According to r2SCAN, HoOH [F-43m, No. 216] has a calculated maximum gap around the Fermi energy of 2.407 eV and a calculated energy of the lowest unoccupied state relative to the highest occupied state of 2.407 eV.